DFT results

PBEsol run on B₂PSeTi₄ [P6̄m2] finished: bulk resistivity at room temperature = 31.9 μΩ cm
r2SCAN run on Cd₂InN [R3̄m] finished: bulk resistivity at room temperature = 42.7 μΩ cm
r2SCAN run on AgRu₃Ti₄ [Pmmm] finished: bulk resistivity at room temperature = 25.8 μΩ cm
PBEsol run on CSnYZr [P6₃mc] finished: bulk resistivity at room temperature = 17.7 μΩ cm
r2SCAN run on body-centered cubic tantalum finished: bulk resistivity at room temperature = 14.2 μΩ cm; vs experiment: resistivity 12.5 μΩ cm (bcc, 293 K)
PBEsol run on AgInTiZr [P4mm] finished: bulk resistivity at room temperature = 29.3 μΩ cm
PBEsol run on CaPd₂Ti [P4/mmm] finished: bulk resistivity at room temperature = 22.3 μΩ cm
r2SCAN run on AuNiSn [P4/nmm] finished: bulk resistivity at room temperature = 16.1 μΩ cm